## rhombohedral LaAgIn<sub>2</sub> [#160]
MS0 results
formation energy: -0.42 eV per atom